{"compound": "Zr₅O₂", "space_group": "#15", "method": "r²SCAN+rVV10", "formation energy per atom [eV atom⁻¹]": -1.75}
{"compound": "Sr16Y7Bi8NbO48", "space_group": "P1", "method": "r²SCANh", "total magnetic moment per atom [Bohr magnetons per atom]": 0.00}
{"compound": "K₃AuTe", "space_group": "#62", "method": "r2SCAN meta-GGA", "formation energy per atom [eV atom⁻¹]": -0.75}
{"compound": "Sr₂PdGe", "space_group": "#38", "method": "r²SCAN+rVV10", "volumetric mass density [g/cm3]": 5.16, "E_compound − E_competing phases [meV per atom]": 61, "cohesive energy [eV atom⁻¹]": 3.76, "density of states at the Fermi energy [per eV per atom]": 0.52}
{"compound": "CaHgO₂", "space_group": "#166", "method": "DD-RSH-CAM with spin-orbit coupling", "calculated difference between the lowest direct and fundamental band gaps (E_dir − E_g) in DD-RSH-CAM [eV]": 0.44}
{"compound": "Fe₂Al(010)", "space_group": "#12", "method": "r2SCAN meta-GGA", "surface formation energy [J m-2]": 1.97}
{"compound": "K2FeF5", "space_group": "C2/m", "method": "r²SCAN+U", "formation energy per atom [eV atom⁻¹]": -2.92}
{"compound": "Cu2CdGeTe3S", "space_group": "Cm", "method": "HSE06+D3", "calculated band-gap energy [eV]": 0.90}
{"compound": "Ba2PdGa", "space_group": "R3m", "method": "rev-vdW-DF2", "sliding energy barrier [meV Å⁻²]": 0.94, "sliding barrier ΔE_slide (larger value if there are two inequivalent gaps) [meV Å⁻²]": 0.94}
{"compound": "Zr2TiC2", "space_group": "C2/m", "system": "(001) surface", "method": "r2SCAN meta-GGA", "surface formation energy [J m-2]": 2.04}
{"compound": "Ca₂GaAl", "space_group": "#63", "method": "r2SCAN meta-GGA", "cell volume per atom [Å3/atom]": 24.5}
{"compound": "Nd2AlGe2As4", "space_group": "C2/m", "method": "r2SCAN meta-GGA", "volumetric mass density [g/cm3]": 6.06, "E_compound − E_competing phases [meV per atom]": 423, "density of states at the Fermi energy [per eV per atom]": 0.20}
{"compound": "SrMg₄Ag(011)", "space_group": "#63", "method": "r2SCAN meta-GGA", "surface formation energy [J m-2]": 0.69}
{"compound": "Mg2C3", "space_group": "C2/m", "system": "interstitial B", "method": "r2SCAN meta-GGA", "difference in total cell magnetic moment (with minus without one interstitial B atom) [μ_B]": 1}
{"compound": "Pd₁₂Cu₆Ga(213̄1)", "space_group": "#148", "method": "r2SCAN meta-GGA", "E_vac − E_F [eV]": 4.90}
{"compound": "Hf₂ZrGeO₈(001)", "space_group": "#121", "method": "r2SCAN meta-GGA", "χ (semilocal DFT) [eV]": 3.16, "semilocal IP [eV]": 8.01}